* W2Rh9Pt [No. 123]: DFT-r2SCAN unscreened intraband plasma energy 5.23 eV, lowest bare plasma energy over all polarisations 4.11 eV, lowest bulk plasmon energy 9.60 eV, plasmonic FOM (−Re ε/Im ε) at 633 nm 0.39, solar absorptivity of the opaque material 27 %, T_lum (film thickness 10 nm) 9 %
* La2PtCu3Al4 [P-4m2]: DFT-r2SCAN unscreened intraband plasma energy 4.28 eV, lowest bare plasma energy over all polarisations 3.32 eV, lowest bulk plasmon energy 13.17 eV, plasmonic FOM (−Re ε/Im ε) at 633 nm 0.34, solar absorptivity of the opaque material 37 %, T_lum (film thickness 10 nm) 32 %
* CsCl-type OsSi: DFT-r2SCAN unscreened intraband plasma energy 6.17 eV, lowest bulk plasmon energy 1.58 eV, optical transparency window width ΔE above the plasmon 0.00 eV, solar absorptivity of the opaque material 47 %, T_lum (film thickness 10 nm) 47 %, mean imaginary part of the interband dielectric function from 800 to 2500 nm 6.7
* ordered Sr0.5Ca0.5Ge [No. 26]: DFT-r2SCAN unscreened intraband plasma energy 2.19 eV, lowest bare plasma energy over all polarisations 1.74 eV, lowest bulk plasmon energy 12.46 eV, solar absorptivity of the opaque material 61 %, T_lum (film thickness 10 nm) 23 %, hyperbolic window width 0.00 eV
* Mg8InGa2 [P-1]: DFT-r2SCAN unscreened intraband plasma energy 6.38 eV, lowest bare plasma energy over all polarisations 6.00 eV, lowest bulk plasmon energy 11.88 eV, plasmonic FOM (−Re ε/Im ε) at 633 nm 1.7, solar absorptivity of the opaque material 15 %, T_lum (film thickness 10 nm) 16 %
* Mg2Au3Zn2 [No. 65]: DFT-r2SCAN unscreened intraband plasma energy 7.73 eV, lowest bare plasma energy over all polarisations 7.27 eV, lowest bulk plasmon energy 9.58 eV, plasmonic FOM (−Re ε/Im ε) at 633 nm 1.2, solar absorptivity of the opaque material 18 %, T_lum (film thickness 10 nm) 22 %
* Ti5GaAl4 [P4/mmm]: DFT-r2SCAN unscreened intraband plasma energy 4.86 eV, lowest bare plasma energy over all polarisations 4.20 eV, lowest bulk plasmon energy 16.95 eV, solar absorptivity of the opaque material 44 %, T_lum (film thickness 10 nm) 27 %, hyperbolic window width 0.00 eV
* ScIrZn [No. 63]: DFT-r2SCAN unscreened intraband plasma energy 4.26 eV, lowest bare plasma energy over all polarisations 3.30 eV, lowest bulk plasmon energy 13.29 eV, plasmonic FOM (−Re ε/Im ε) at 633 nm 0.11, solar absorptivity of the opaque material 42 %, T_lum (film thickness 10 nm) 32 %
* Ca2YScS4 [No. 10]: DFT-r2SCAN unscreened intraband plasma energy 4.30 eV, lowest bare plasma energy over all polarisations 3.51 eV, lowest bulk plasmon energy 2.17 eV, optical transparency window width ΔE above the plasmon 1.54 eV, plasmonic FOM (−Re ε/Im ε) at 633 nm 0.45, solar absorptivity of the opaque material 53 %
* Ti2VAl [No. 63]: DFT-r2SCAN unscreened intraband plasma energy 2.11 eV, lowest bare plasma energy over all polarisations 1.99 eV, lowest bulk plasmon energy 16.85 eV, solar absorptivity of the opaque material 45 %, T_lum (film thickness 10 nm) 18 %, hyperbolic window width 0.00 eV
* Sc6SiP2Te3 [No. 12]: DFT-r2SCAN unscreened intraband plasma energy 3.35 eV, lowest bare plasma energy over all polarisations 2.22 eV, lowest bulk plasmon energy 16.90 eV, solar absorptivity of the opaque material 60 %, T_lum (film thickness 10 nm) 40 %, hyperbolic window width 0.25 eV
* Nb3Ru [No. 63]: DFT-r2SCAN unscreened intraband plasma energy 5.46 eV, lowest bare plasma energy over all polarisations 5.30 eV, lowest bulk plasmon energy 10.96 eV, plasmonic FOM (−Re ε/Im ε) at 633 nm 0.28, solar absorptivity of the opaque material 31 %, T_lum (film thickness 10 nm) 12 %
* MgNiIr2B [No. 123]: DFT-r2SCAN unscreened intraband plasma energy 3.47 eV, lowest bulk plasmon energy 16.42 eV, solar absorptivity of the opaque material 45 %, T_lum (film thickness 10 nm) 27 %, hyperbolic window width 0.00 eV, mean imaginary part of the interband dielectric function from 800 to 2500 nm 31
* Ni4Rh3 [No. 139]: DFT-r2SCAN unscreened intraband plasma energy 6.55 eV, lowest bare plasma energy over all polarisations 5.38 eV, plasmonic FOM (−Re ε/Im ε) at 633 nm 0.78, solar absorptivity of the opaque material 24 %, T_lum (film thickness 10 nm) 16 %, hyperbolic window width 0.00 eV
* TaCrSi [No. 189]: DFT-r2SCAN unscreened intraband plasma energy 1.99 eV, lowest bare plasma energy over all polarisations 1.65 eV, lowest bulk plasmon energy 21.67 eV, solar absorptivity of the opaque material 42 %, T_lum (film thickness 10 nm) 15 %, hyperbolic window width 0.00 eV
* Y2PdZn7 [P-4m2]: DFT-r2SCAN unscreened intraband plasma energy 5.56 eV, lowest bare plasma energy over all polarisations 4.63 eV, lowest bulk plasmon energy 13.00 eV, plasmonic FOM (−Re ε/Im ε) at 633 nm 1.5, solar absorptivity of the opaque material 28 %, T_lum (film thickness 10 nm) 47 %